Computed values

According to HSE06 (relaxed in HSE06), oxygen vacancy in amorphous gallium–zinc oxide (Ga:Zn atomic ratio 2:1) (N = 168 atoms, sample 6) (remark: a learned potential made the glass; not checked against measurements; the RPA puts such levels lower in energy; corrected for the glass's own relaxation) has a transition level below conduction band (+2/0, between each charge's most stable site) of 0.69 eV. At the DFT-r2SCAN level, N occupying the oxygen site in a-InGaZnO4 (per-site values, averaged) (remark: a learned potential made the glass; not checked against measurements, and a related check on crystals missed; the RPA puts such levels lower in energy) shows a transition level below conduction band (+1/-1) of 0.74 eV.